Computed values

Formula & Functional & Remark & Result \\
\hline
I-42d CuBS$_2$(101) covered by P4$_2$/mnm TiO$_2$(110) & r2SCAN+rVV10 & - & work of separation (WoS) 0.469 J/m2; smallest cross-interface atomic separation 1.98 Å; interface dipole Δ 0.278 eV \\
R-3 MgTiO$_3$(10-14) covered by Fd-3m C(100), coincidence cell 2 & r2SCAN+rVV10 & - & work of separation (WoS) 1.38 J/m2; smallest cross-interface atomic separation 1.39 Å; interface dipole Δ 1.20 eV \\
TiN(001) on HfO2(111) (baddeleyite structure) & r2SCAN+rVV10 & this method failed a lab check: a work of adhesion's change between two substrates & interfacial cleavage energy 0.820 J/m2; metal–substrate work of adhesion W$_a$ (not exceeding 2σ_metal) 0.816 J/m2; Young–Dupré contact angle 123 ° \\
P6$_3$mc CdSe(10-10) covered by P2$_1$/c Ba$_3$As$_{14}$(011) & r2SCAN+rVV10 & - & work of separation (WoS) 0.321 J/m2; smallest cross-interface atomic separation 2.59 Å; interface dipole Δ -0.309 eV \\
P-3m1 Ta$_2$C(01-11) covered by Pm-3m Ti$_3$InN(100), coincidence cell 2 & r2SCAN+rVV10 & - & work of separation (WoS) 4.32 J/m2; smallest cross-interface atomic separation 2.10 Å; contact potential -0.883 eV \\
P-3m1 TiS$_2$(0001) covered by Pm-3m TiTc(111), coincidence cell 2 & r2SCAN+rVV10 & this method failed a lab check: work of separation & work of separation (WoS) 2.76 J/m2 \\
P6$_3$22 BaAl$_2$O$_4$(0001) covered by P-3m1 SrZn$_2$P$_2$(0001) & r2SCAN+rVV10 & - & work of separation (WoS) 1.00 J/m2; smallest cross-interface atomic separation 2.05 Å; interface dipole Δ 0.807 eV \\
Pbam PbZrO$_3$(100) covered by P6/mmm TaB$_2$(10-11) & r2SCAN+rVV10 & this method failed a lab check: work of separation & work of separation (WoS) 1.00 J/m2 \\